## second intermediate in the aqueous cleavage of the Ge-N bond of Ge(OH)3-NHGe(OH)3 (a cluster model of the oxidised surface of a nitride of Ge) by F⁻, 3 further explicit waters, etchant at 1 mol/L, associative path; at this point: adduct
ωB97M-V/SMD//B3LYP-D4 results
Ge-N Wiberg bond order (bond to the leaving group): 0.47
intrinsic atomic orbital charge on the central Ge: 1.74 e
intrinsic atomic orbital charge on the leaving N: -0.90 e
Ge-F Wiberg bond order (new bond): 0.49

## second transition state in the aqueous cleavage of the Ge-N bond of Ge(OH)3-NH2 (a cluster model of the oxidised surface of a nitride of Ge) by OH⁻, 3 further explicit waters, etchant at 1 mol/L, associative path; at this point: H transfer
ωB97M-V/SMD//B3LYP-D4 results
Ge-N Wiberg bond order (bond to the leaving group): 0.59
intrinsic atomic orbital charge on the central Ge: 1.68 e
intrinsic atomic orbital charge on the leaving N: -0.85 e

## fourth transition state in the aqueous cleavage of the Ge-N bond of Ge(OH)3-NHGeH3 (a cluster model of germanium oxynitride) by F⁻, 3 further explicit waters, etchant at 1 mol/L, associative path; at this point: Ge-N breaks
ωB97M-V/SMD//B3LYP-D4 results
Ge-N Wiberg bond order (bond to the leaving group): 0.09
intrinsic atomic orbital charge on the central Ge: 1.73 e
intrinsic atomic orbital charge on the leaving N: -0.94 e

## intermediate in the aqueous cleavage of the Ge-N bond of Ge(OH)3-NH2 (a cluster model of the oxidised surface of a nitride of Ge) by HCl, 3 further explicit waters, etchant at 1 mol/L, its parts already together, associative path; at this point: adduct
ωB97M-V/SMD//B3LYP-D4 results
Ge-N Wiberg bond order (bond to the leaving group): 0.50
intrinsic atomic orbital charge on the central Ge: 1.60 e
intrinsic atomic orbital charge on the leaving N: -0.75 e
Ge-Cl Wiberg bond order (new bond): 0.58

## intermediate in the aqueous cleavage of the Ge-N bond of Ge(OH)3-NHGeH3 (a cluster model of germanium oxynitride) by HCl, 3 further explicit waters, etchant at 1 mol/L, its parts already together, associative path; at this point: adduct
ωB97M-V/SMD//B3LYP-D4 results
Ge-N Wiberg bond order (bond to the leaving group): 0.53
intrinsic atomic orbital charge on the central Ge: 1.59 e
intrinsic atomic orbital charge on the leaving N: -0.85 e
Ge-Cl Wiberg bond order (new bond): 0.56

## first intermediate in the aqueous cleavage of the Ge-N bond of Ge(OH)3-NHGeH3 (a cluster model of germanium oxynitride) by OH⁻, 3 further explicit waters, etchant at 1 mol/L, associative path; at this point: adduct
ωB97M-V/SMD//B3LYP-D4 results
Ge-N Wiberg bond order (bond to the leaving group): 0.76
intrinsic atomic orbital charge on the central Ge: 1.65 e
intrinsic atomic orbital charge on the leaving N: -1.05 e

## first transition state in the aqueous cleavage of the Ge-N bond of Ge(OH)3-NH2 (a cluster model of the oxidised surface of a nitride of Ge) by HCl, 3 further explicit waters, etchant at 1 mol/L, its parts already together, associative path; at this point: Ge-Cl forms
ωB97M-V/SMD//B3LYP-D4 results
Ge-N Wiberg bond order (bond to the leaving group): 0.55
intrinsic atomic orbital charge on the central Ge: 1.70 e
intrinsic atomic orbital charge on the leaving N: -0.75 e
Ge-Cl Wiberg bond order (forming bond): 0.21

## first intermediate in the aqueous cleavage of the Ge-N bond of Ge(OH)3-NH2 (a cluster model of the oxidised surface of a nitride of Ge) by acid hydrolysis with H3O⁺, 3 further explicit waters, etchant at 1 mol/L, associative path; at this point: adduct
ωB97M-V/SMD//B3LYP-D4 results
Ge-N Wiberg bond order (bond to the leaving group): 0.49
intrinsic atomic orbital charge on the central Ge: 1.72 e
intrinsic atomic orbital charge on the leaving N: -0.74 e